Simulation summary

At the r2SCAN-D4/SMD//B3LYP-D4 level, the aqueous cleavage of the Si-H bond of Si(GeH3)2F-H (a cluster model of SiGe) by HF (3 further explicit waters, etchant at 1 mol/L, associative path) (remark: this method missed its lab check) shows a Gibbs energy change ΔG for forming the prereaction complex from the separated reactants at 25 °C of 24.5 kJ/mol, a free energy of TS1 (Si–F formation with H transfer) relative to the isolated reactants at 25 °C of 28.4 kJ/mol, a Gibbs energy of the addition intermediate at 25 °C measured from the isolated reactants of 26.6 kJ/mol, a relative Gibbs energy of TS2 (Si-H cleavage and H transfer, 25 °C, separated reactants = 0) of 46.0 kJ/mol and a product-complex free energy at 25 °C, referenced to the free reactants of -55.1 kJ/mol. According to LC-ωPBE-D3(BJ)/SMD//B3LYP-D4, the aqueous oxidation of the Si-B bond of SiH2(OH)-BH3⁻ (a cluster model of boron-doped silicon) by peracetic acid (3 further explicit waters, etchant at 1 mol/L, one-step oxidation) (remark: this method missed its lab check) has a Gibbs energy change ΔG for forming the prereaction complex from the separated reactants at 25 °C of 20.2 kJ/mol, a relative free energy of the TS (Si-B and O-O cleavage with Si-O and B-O formation, separated reactants = 0, 25 °C) of 130.2 kJ/mol and a product-complex free energy at 25 °C, referenced to the free reactants of -473.2 kJ/mol. According to r2SCAN-D4/SMD//B3LYP-D4, the aqueous cleavage of the Ge-O bond of Ge(OH)2F-OGe(OH)3 (a cluster model of GeO2) by OH⁻ (3 further explicit waters, etchant at 1 mol/L, associative path) (remark: this method missed its lab check) has a Gibbs energy change ΔG for forming the prereaction complex from the separated reactants at 25 °C of -42.6 kJ/mol, a free energy of TS1 (Ge–O formation with H transfer) relative to the isolated reactants at 25 °C of -26.2 kJ/mol, a Gibbs energy of the addition intermediate at 25 °C measured from the isolated reactants of -74.7 kJ/mol, a relative free energy of TS2 at 25 °C (Ge-O cleavage, separated reactants taken as zero) of -23.3 kJ/mol and a product-complex free energy at 25 °C, referenced to the free reactants of -70.2 kJ/mol. At the LC-ωPBE-D3(BJ)/SMD//B3LYP-D4 level, Si–Si bond cleavage by aqueous HF$_2$⁻ at the (100)-like Si(OH)F-Si edge site of the H-terminated Si10 cage cluster (3 added explicit waters, c(etchant) = 1 mol/L, along the associative path) (remark: this method missed its lab check) shows a Gibbs energy change ΔG for forming the prereaction complex from the separated reactants at 25 °C of 17.3 kJ/mol, a free energy of the Si–F bond-forming transition state TS1 relative to the isolated reactants at 25 °C of 38.0 kJ/mol, a relative free energy ΔG of the adduct IM1 at 25 °C (separated reactants taken as zero) of 13.7 kJ/mol, a ΔG$_{TS2}$ (Si-Si breaking, T = 25 °C, relative to the free reactants) of 58.0 kJ/mol, a Gibbs energy of the 2nd intermediate with respect to the infinitely separated reactants at 25 °C (bond ruptured, new group attached to the centre) of 49.8 kJ/mol and a free energy of the third activated complex (H transfer) relative to the sum of the individual reactant free energies at 25 °C of 49.9 kJ/mol. According to ωB97M-V/SMD//B3LYP-D4, the aqueous cleavage of the Si-O bond of Si(OH)3-OGe(OH)3 (a cluster model of SiGe's oxide) by water (helped by H3PO4) (3 added explicit waters, c(etchant) = 1 mol/L, along the associative path) (remark: this method missed its lab check) has a Gibbs energy change ΔG for forming the prereaction complex from the separated reactants at 25 °C of 18.7 kJ/mol, a relative free energy ΔG of the adduct IM1 at 25 °C (separated reactants taken as zero) of 59.5 kJ/mol, a G(TS2, 2 H transfers) − G(separated reactants) at 25 °C of 72.4 kJ/mol, a ΔG of the second intermediate vs. separated reactants (adduct, 25 °C) of 69.0 kJ/mol, a free energy of the third activated complex (H transfer) relative to the sum of the individual reactant free energies at 25 °C of 69.8 kJ/mol and a G$_{rel}$ of the 3rd intermediate (adduct, T = 25 °C, zero at isolated reactants) of 66.2 kJ/mol. According to ωB97M-V/SMD//B3LYP-D4, the aqueous oxidation of the Ge-H bond of GeH(GeH3)2-H (a cluster model of germanium) by H2O2 (no further explicit waters, etchant at 1 mol/L, one-step oxidation) (remark: this method missed its lab check) has a Gibbs energy change ΔG for forming the prereaction complex from the separated reactants at 25 °C of 23.2 kJ/mol and a product-complex free energy at 25 °C, referenced to the free reactants of -341.1 kJ/mol. At the LC-ωPBE-D3(BJ)/SMD//B3LYP-D4 level, the aqueous cleavage of the Si-O bond of Si(OH)F2-OSiH3 (a cluster model of SiO2) by water (helped by H2SO4) (3 further explicit waters, etchant at 1 mol/L, its parts already together, associative path) (remark: this method missed its lab check) shows a Gibbs energy change ΔG for forming the prereaction complex from the separated reactants at 25 °C of 14.5 kJ/mol, a free energy of the Si–O bond-forming transition state TS1 relative to the isolated reactants at 25 °C of 56.5 kJ/mol, a relative free energy ΔG of the adduct IM1 at 25 °C (separated reactants taken as zero) of 30.8 kJ/mol, a G(TS2, 2 H transfers) − G(separated reactants) at 25 °C of 46.5 kJ/mol, a ΔG of the second intermediate vs. separated reactants (adduct, 25 °C) of 42.3 kJ/mol and a free energy of the third transition state (Si-O bond breaking) with respect to the isolated reactants at 25 °C of 47.3 kJ/mol. According to PBE0-D3(BJ)/SMD//B3LYP-D4, the aqueous cleavage of the Si-O bond of Si(OH)-O at a corner of the cube Si8O12, whose other corners bear H (a cluster model of SiO2) by HF with H3O⁺ (3 additional explicit water molecules, 1 M preassociated etchant, associative pathway) (remark: this method missed its lab check) has a Gibbs energy change ΔG for forming the prereaction complex from the separated reactants at 25 °C of 22.7 kJ/mol, a free energy of TS1 (Si–F formation with H transfer) relative to the isolated reactants at 25 °C of 90.4 kJ/mol, a relative free energy ΔG of the adduct IM1 at 25 °C (separated reactants taken as zero) of 36.9 kJ/mol, a ΔG of the second intermediate vs. separated reactants (adduct, 25 °C) of 55.4 kJ/mol, a Gibbs energy ΔG at 25 °C of transition state 3 (silicon–oxygen bond cleavage accompanied by hydrogen transfer) referenced to infinitely separated reactants of 67.2 kJ/mol and a product-complex free energy at 25 °C, referenced to the free reactants of 11.4 kJ/mol.